First-principles data

A neutral Al-on-Ti antisite in TiCuAl2 (P4/mmm) (32-atom cell) was studied in DFT (PBEsol), where its average displacement of first-nearest-neighbor atoms away from the defect site equals -0.026 angstrom and its largest host-atom relaxation distance equals 0.131 angstrom. Within DFT (PBE), a neutral O vacancy in RbO3Cl (R3m) (35-atom cell) is found to have an average displacement of first-nearest-neighbor atoms away from the defect site of -0.080 angstrom and a largest host-atom relaxation distance of 0.229 angstrom.